DFT results

YSH (P-6m2) | DFT-PBEsol | average volume per atom: 14.5 Å³ per atom
CrB-type YGe | DFT-PBEsol | average volume per atom: 22.0 Å³ per atom
Ga2CO (I-42d) | DFT-r2SCAN | average volume per atom: 12.1 Å³ per atom
Ag2ZnSiS2TeSe (Cm) | r2SCAN+SOC | average volume per atom: 23.7 Å³ per atom
MgAgZn4Al6 (C2/m) | PET-OMAD-S (machine-learned potential) | average volume per atom: 16.0 Å³ per atom
InAl2P2As (P3m1), ε_biax = +1.5% in the (10-10) plane | DFT-r2SCAN | average volume per atom: 23.4 Å³ per atom
In4Si3GeO14 (R-3m) | MACE-MPA-0 (machine-learned potential) | average volume per atom: 10.1 Å³ per atom
Ta2Re2S7Se (P3m1) | HSE06+D3(BJ) (remark: doubtful) | average volume per atom: 17.8 Å³ per atom
InGaPAs (P3m1) | r2SCAN+D3(BJ) | average volume per atom: 24.0 Å³ per atom
MgRh5 (R32) | PET-OMAD-S (machine-learned potential) | average volume per atom: 13.7 Å³ per atom
Ba4SbTe2Cl (I4/mmm) | DFT-HSE06 | average volume per atom: 42.4 Å³ per atom
CaBiAsO6 (P312) | DFT-PBEsol | average volume per atom: 13.1 Å³ per atom
InAlPAs (P3m1), -4.5% uniaxial deformation along [1-100] | N12 | average volume per atom: 23.1 Å³ per atom
TaNi6Sn (P4/mmm), ε_biax = -2% in the (110) plane | DFT-r2SCAN | average volume per atom: 12.0 Å³ per atom
Mg3AlB8 (P6/mmm) | DFT-PBEsol | average volume per atom: 9.2 Å³ per atom
Sc2RuNi (Fm-3m) | WC | average volume per atom: 15.6 Å³ per atom